Calculated properties

| Formula | Space group | Functional | Volume per atom [Å³ per atom] |
|---|---|---|---|
| NpS$_{6}$Tl$_{2}$U | P2$_{1}$/c, monoclinic | r2SCAN+rVV10 | 26.4 |
| AuMg$_{6}$Pt$_{5}$ | Cmmm, orthorhombic | r²SCAN | 15.7 |
| Rb6MnP4 | P63mc | r2SCAN+rVV10 | 33.7 |
| AlGe$_{2}$Ni$_{8}$ | Immm, orthorhombic | r²SCAN | 11.6 |